[PBEsol+DMFT] KNaRu₂O₆ (C2/c, #15), Sr_K, substitution level 1/4 (remark: not the ground state): largest paramagnetic-state d-shell local moment at long times = 0.760 Bohr magnetons, maximum equal-time d-shell moment = 1.581 Bohr magnetons
[LDA] TiTaCu2Ge4 (P4mm): density of electronic states g(E) within roughly 0.4 eV on either side of the Fermi level = 0.256 states/eV per atom
[rMS-RPBEl] Al₅NP₄ (I-4, #82), neutral Vac_Al (next to 4 P), 30-atom host supercell: total magnetization of the cell = 3.001 Bohr magnetons, highest spin magnetic moment among all atomic sites = 0.275 Bohr magnetons
[r2SCAN] Rb₃FeO₃ (C2/m, #12): theoretical largest energy gap near the Fermi level = 2.115 eV, theoretical E_LUMO − E_HOMO = 2.115 eV